We ran hybrid DFT (HSE06) on Ge_In defect near the interface between amorphous HfO2 and the amorphous In3GaZn2O8 beneath it (d_int = 3.3 Å (in a-In3GaZn2O8, from interface #1)) (remark: one site in one model; shallow levels aren't counted) and found that its q for E_VBM ≤ EF ≤ E_CBM in a-In3GaZn2O8 is 1 e. When an O vacancy with added F near the interface of amorphous Al2O3 on amorphous In3GaZn2O8 (0.6 Å into the amorphous In3GaZn2O8 from interface 2) is calculated with hybrid DFT (HSE06) (remark: one site in one model; shallow levels aren't counted), the q for E_VBM ≤ EF ≤ E_CBM in a-In3GaZn2O8 is 1 e.